Calculated properties

HfMoS₂Te₂ (P3m1, trigonal)
functional: v2-sregTM
density of states within about 0.2 eV of the Fermi level: 0.343 states/eV per atom